DFT results

| Formula | Symmetry | Case | Method | Remark | Result |
|---|---|---|---|---|---|
| free pair of neutral cobalt and zirconium atoms | - | lowest state found, E(AB) − E(A) − E(B) | scalar-relativistic ωB97M-V | not checked against measurements | potential energy of interaction with the atoms 1.2 Å apart 32.67 eV; potential energy of interaction with the atoms 1.3 Å apart 17.99 eV; potential energy of interaction with the atoms 1.4 Å apart 9.234 eV; potential energy of interaction with the atoms 1.5 Å apart 4.210 eV; potential energy of interaction with the atoms 1.6 Å apart 1.470 eV; potential energy of interaction with the atoms 1.8 Å apart -0.507 eV |
| IrAl | Pm-3m | bound F–vacancy pair, with the vacancy on the Al site,, F with 8 Ir and 6 Al neighbors, including Al vacancy formation, chemical potentials from gaseous F<sub>2</sub> for F and the pure element for Al | PBEsol on rescaled r²SCAN geometries | not checked against measurements; the real crystal is probably full of vacancies, unlike this ideal one | heat of solution without zero-point correction 1.46 eV; solution energy including r2SCAN zero-point energy 1.47 eV |
| gas-phase reaction W(NH2)5 → W(NH2)4 + NH2 | - | - | a collision-limit estimate on r²SCAN-D4//PBE0-D3(BJ) | not checked against measurements; a ground state's spin is unsure | log10 of an upper bound on the high-pressure rate constant in s⁻¹ at 200 °C -20.1; log10 of an upper bound on the high-pressure rate constant in s⁻¹ at 300 °C -13.6; log10 of an upper bound on the high-pressure rate constant in s⁻¹ at 400 °C -9.0 |
| amorphous multicomponent oxide with In, Ga and Zn cations in a mole ratio of 1:1:4 | - | Ga atom (bonded to 4 O at 1.82 to 1.88 Å) (the higher in coupling of 2 such), defect-free, melt-quenched sample 4 | r²SCAN with semicore states | such values missed their lab check; a learned potential made the glass | C_Q (e²qQ/h) of ⁷¹Ga 14.3 MHz |